r2SCAN predicts that the (10-11) surface of trigonal LaAl2C2 [P-3m1, #164] (thickness t = 5.5 Å) has a density of states within about 0.2 eV of the Fermi level of 0.413 states/eV per atom.